Computed values

HISS predicts that Ba2NiCu(11-20) surface (R3m, #160) (6.4 Å slab) has a theoretical bandgap energy of 0.00 eV.
PBEsol gives Mo3Ag(010) surface (Cmmm, #65) (8.7 Å slab) a theoretical bandgap energy of 0.00 eV.
OFR2 gives BaPb3Cu4Te8 (I4mm) a theoretical bandgap energy of 0.00 eV.
HSE06 gives Ru2Ni3Pt5Pd2 (Imm2, #44) a theoretical bandgap energy of 0.00 eV.